Simulation summary

- InAlAs2 in P3m1, -3% equibiaxial strain in (11-20), other strain components zero: hybrid DFT (HSE06) computed lowest direct band-gap energy E_dir 1.744 eV, strain energy per atom 24.58 meV/atom, average in-plane stress (tensile positive) -5.415 GPa